DFT results

Crystal & Case & Theory & Remark & Result \\
\hline
C_O + H near the interface of amorphous Al$_2$O$_3$ on amorphous InGaZnO$_4$ & z = 0.1 Å into amorphous InGaZnO$_4$, with z = 0 at interface 2 & HISS & one site in one model; the passivant doesn't stay bonded at the defect; its depth differs with its charge; not checked against measurements & detachment energy of hydrogen as a free atom, with the charge state staying at +1 3.59 eV \\
H at an O vacancy near the interface of SiO$_2$ with the polar faces of 4H-SiC & 5.0 Å from interface 1 on the amorphous SiO$_2$ side, Si-face (0001) 4H-SiC/SiO$_2$ interface & HISS & one site in one model; not checked against measurements & detachment energy of hydrogen as a free atom, with the charge state staying at +1 4.30 eV; detachment energy of hydrogen as a free atom, with the charge state staying at 0 2.09 eV; binding energy of H relative to the gas-phase atom (Fermi energy at the valence-band maximum of 4H-SiC, positive if favourable) 3.26 eV; H binding energy E$_b$ (free-atom reference, positive if bound, E$_F$ at 4H-SiC midgap) 2.20 eV; E$_b$ vs. free H atom (E$_F$ = E$_c$ of 4H-SiC, > 0 if bound) 2.09 eV \\
near-interface Si dangling bond (three N neighbours) with an extra H, Si$_3$N$_4$ on polar-face GaN & amorphous Si$_3$N$_4$ on GaN(000$\bar{1}$) (N face), interface no. 2, 1.0 Å from the interface into the Si$_3$N$_4$ & HISS & one site in one model; a lower structure may be missing; not checked against measurements & H binding energy relative to the gas-phase atom (positive when bound, electron chemical potential at the GaN CBM) 3.77 eV \\
C_O + H near the interface of amorphous SiO$_2$ on amorphous InGaZnO$_4$ & z = 4.0 Å into amorphous InGaZnO$_4$, with z = 0 at interface 1 & HSE06 hybrid DFT & one site in one model; includes a wider rearrangement of the stack; an unsure charge correction; the passivant doesn't stay bonded at the defect; its depth differs with its charge; not checked against measurements & detachment energy of hydrogen as a free atom, with the charge state staying at +6 1.31 eV; detachment energy of hydrogen as a free atom, with the charge state staying at +5 5.25 eV; detachment energy of hydrogen as a free atom when the Fermi level lies at the conduction band edge of amorphous InGaZnO$_4$ 3.10 eV \\